Calculated properties

Compound, Symmetry, Case, Functional, Remark, Result
Sc3Cu2Zn3, P-62m, "neutral He interstitial, 24-atom cell", HSE12, -, density of electronic states g(E) within roughly 0.4 eV on either side of the Fermi level 0.477 states/eV per atom
Ti₂Ni₃, "Cmcm, #63", "Pt-on-Ni substitution (next to 7 Ni and 5 Ti), 8.33% Pt", HSE06 hybrid DFT, -, density of electronic states g(E) within roughly 0.4 eV on either side of the Fermi level 0.454 states/eV per atom
HfCu₈In₃, "P1, #1", "neutral In antisite on the Cu site (site 2 of 4), 36-atom cell", r²SCAN+SOC, -, density of electronic states g(E) within roughly 0.4 eV on either side of the Fermi level 0.313 states/eV per atom
pyrochlore La₂Ir₂O₇, -, "N-on-O substitution (next to 4 La), 1 in 28", DFT (PBEsol), -, density of electronic states g(E) within roughly 0.4 eV on either side of the Fermi level 0.412 states/eV per atom
Zr₃Au₂In, "P4/mmm, #123", "Hf-on-Zr substitution (next to 4 Au, 4 In and 4 Zr), 1 in 12", DFT (PBEsol), -, density of electronic states g(E) within roughly 0.4 eV on either side of the Fermi level 0.877 states/eV per atom
L10 CoPt, "P4/mmm, #123", "Y-on-Pt substitution, 1 in 16", PBEsol+SOC, -, density of electronic states g(E) within roughly 0.4 eV on either side of the Fermi level 1.249 states/eV per atom; M_tot per cell 34.12 μ_B; highest spin magnetic moment among all atomic sites 1.850 μ_B; maximum absolute site-resolved orbital moment m_orb 0.101 μ_B
Au4Cu3Ga, Fmmm, -, r2SCAN meta-GGA, -, density of electronic states g(E) within roughly 0.4 eV on either side of the Fermi level 0.286 states/eV per atom
ordered ZrTa₀.₂₅Nb₀.₇₅N₂, "Amm2, #38", "S-on-N substitution (next to 3 Nb, 1 Ta and 2 Zr), 1 in 16", SOGGA, -, density of electronic states g(E) within roughly 0.4 eV on either side of the Fermi level 0.402 states/eV per atom
HfTa₃Si₂, "Fmm2, #42", "neutral interstitial C, 36-atom cell", OFR2, -, density of electronic states g(E) within roughly 0.4 eV on either side of the Fermi level 0.516 states/eV per atom
Ti₄O₅, "I4/m, #87", -, r2SCAN meta-GGA, -, density of electronic states g(E) within roughly 0.4 eV on either side of the Fermi level 0.480 states/eV per atom
LaTiSb₂, "P4/nmm, #129", "neutral Ti antisite on the La site, 32-atom cell", DFT (PBEsol), -, density of electronic states g(E) within roughly 0.4 eV on either side of the Fermi level 0.784 states/eV per atom
Ti₃As, "I4̄, #82", "Ge-on-As substitution, 25% Ge", HSE06 hybrid DFT, -, density of electronic states g(E) within roughly 0.4 eV on either side of the Fermi level 0.494 states/eV per atom
Pt₅Pd₂Zn, "C2/m, #12", "neutral Pd vacancy, 32-atom cell", r²SCAN+SOC, -, density of electronic states g(E) within roughly 0.4 eV on either side of the Fermi level 0.934 states/eV per atom
Mg₂ZrRh, "C2/m, #12", -, r²SCAN+rVV10, -, density of electronic states g(E) within roughly 0.4 eV on either side of the Fermi level 0.512 states/eV per atom
PtIn2, Fm-3m, "Rh substituting for In, 1 in 16", DFT (PBEsol), doubtful, density of electronic states g(E) within roughly 0.4 eV on either side of the Fermi level 0.358 states/eV per atom
CaMg₄Ir, "Pmma, #51", "neutral Ca antisite on the Ir site, 24-atom cell", optB88-vdW, -, density of electronic states g(E) within roughly 0.4 eV on either side of the Fermi level 0.573 states/eV per atom
TiNiAl5, Cm, -, r²SCAN+rVV10, -, density of electronic states g(E) within roughly 0.4 eV on either side of the Fermi level 0.481 states/eV per atom
MgCu₃Ga₂, "P6₃/mmc, #194", -, DFT (PBEsol), -, density of electronic states g(E) within roughly 0.4 eV on either side of the Fermi level 0.285 states/eV per atom
TiPt4S4Se6, P3m1, "neutral Pt-on-Se antisite (site 3 of 6), 45-atom cell", rev-vdW-DF2, -, density of electronic states g(E) within roughly 0.4 eV on either side of the Fermi level 0.267 states/eV per atom
SrBiAs, "Cmcm, #63", "neutral As antisite on the Bi site, 30-atom cell", HSE06 hybrid DFT, "doubtful: the cells may differ in a second way, such as a distortion that only some of them made, so their differences needn't come from the stated change", density of electronic states g(E) within roughly 0.4 eV on either side of the Fermi level 0.295 states/eV per atom
Pd₇ZnAs₂Te₂, "I4/mmm, #139", "Pb-on-As substitution, 1 in 4", DFT (PBEsol), -, density of electronic states g(E) within roughly 0.4 eV on either side of the Fermi level 0.456 states/eV per atom
TaPdTe₂, "P2₁/c, #14", -, LDA (VWN), -, density of electronic states g(E) within roughly 0.4 eV on either side of the Fermi level 0.436 states/eV per atom
TiMo₃Se₅Te₃, "P1, #1", -, HSE06 hybrid DFT, -, density of electronic states g(E) within roughly 0.4 eV on either side of the Fermi level 0.259 states/eV per atom
Ba₂VS₄, "P2₁/m, #11", "neutral Ba vacancy (11-fold site), 28-atom cell", DFT (PBEsol), -, density of electronic states g(E) within roughly 0.4 eV on either side of the Fermi level 0.475 states/eV per atom; near-EF spin polarization 54.97 %; M_tot per cell 2 μ_B; highest spin magnetic moment among all atomic sites 0.457 μ_B
In₃PSb₂, "P3̄m1, #164", -, HSE06 hybrid DFT, -, density of electronic states g(E) within roughly 0.4 eV on either side of the Fermi level 0.407 states/eV per atom
Hf₂Ta₄NbC₇, "I4mm, #107", "B-on-C substitution (site 7 of 7), 7.14% B", HSE06 hybrid DFT, -, density of electronic states g(E) within roughly 0.4 eV on either side of the Fermi level 0.227 states/eV per atom
ordered Hf₀.₅Ti₁.₅AlC, "P3m1, #156", "neutral Ti vacancy (site 1 of 3), 32-atom cell", r²SCAN-L, -, density of electronic states g(E) within roughly 0.4 eV on either side of the Fermi level 0.542 states/eV per atom
SnGe₁₁, "R3, #146", "neutral Ge antisite on the Sn site, 48-atom cell", DFT (PBEsol), -, density of electronic states g(E) within roughly 0.4 eV on either side of the Fermi level 0.077 states/eV per atom
TiPt₅P, "P4/mmm, #123", -, r²SCAN+D3(BJ)-ATM, -, density of electronic states g(E) within roughly 0.4 eV on either side of the Fermi level 0.580 states/eV per atom
Zr3Ti2TaN6, C2/m, -, HSE06 hybrid DFT, -, density of electronic states g(E) within roughly 0.4 eV on either side of the Fermi level 0.326 states/eV per atom
Mg3Pd2Ag3, P-62m, "neutral H interstitial, 24-atom cell", DFT-LDA, -, density of electronic states g(E) within roughly 0.4 eV on either side of the Fermi level 0.318 states/eV per atom
Ag7Zn2Ga2, Imm2, -, vdW-DF2, -, density of electronic states g(E) within roughly 0.4 eV on either side of the Fermi level 0.260 states/eV per atom